Task: estimate the r2SCAN+D3(BJ) result for BeZn3O4 [P-4m2].
Answer: total (electronic + ionic) dielectric constant 9

Q: What does DFT-r2SCAN give for MoTaNb2 [Pmmm, orthorhombic]?
A: The volume per atom is 17 Å³ per atom.

Q: What does r2SCAN+SOC give for Ti2Zr3HfN6 [P-3m1, trigonal]?
A: The volume per atom is 11 Å³ per atom.

Task: estimate the TM result for KAcSe2 [R-3m, rhombohedral].
Answer: volume per atom 34 Å³ per atom